Formula  System  Theory  Remark  log10 of the pseudo-first-order rate constant (s⁻¹) for reaction of a free site with the gas at 1 Torr and 100 °C  log10 of the pseudo-first-order rate constant (s⁻¹) for reaction of a free site with the gas at 1 Torr and 200 °C  log10 of the pseudo-first-order rate constant (s⁻¹) for reaction of a free site with the gas at 1 Torr and 300 °C  log10 of the pseudo-first-order rate constant (s⁻¹) for reaction of a free site with the gas at 1 Torr and 400 °C  Base-10 log of the elementary-step rate constant, in s⁻¹, from the adsorbed initial state at 100 °C  Base-10 log of the elementary-step rate constant, in s⁻¹, from the adsorbed initial state at 200 °C
α-cristobalite SiO2(101) with a single-silanol density of 4.9 nm⁻²  reaction O-SiH2(NHtBu)* + N2O → O-SiH(NHtBu)(OH)* + N2 (oxidant's insertion; following O-H* + SiH2(NHtBu)2 → O-SiH2(NHtBu)* + tBuNH2; the grafted Si is bonded to one O of the surface), 1.63 nm² supercell  transition-state theory on rev-vdW-DF2//r2SCAN+rVV10  not checked against measurements; a lower path may exist  -18.8  -14.1  -11.0  -8.8  -11.4  -6.2